DFT results

Q: What does PBEsol give for diffusion of the Cu vacancy along the (112)[1-10] symmetric tilt grain boundary in θ-CuAl2 (remark: not checked against measurements)?
A: The migration barrier (along [1-10]) is 1.48 eV, the migration barrier (along [11-1]) is 1.48 eV, the migration barrier in the easiest direction minus the bulk's is 0.70 eV and the migration barrier in the easiest direction minus the bulk's, plus the segregation energy is -0.12 eV.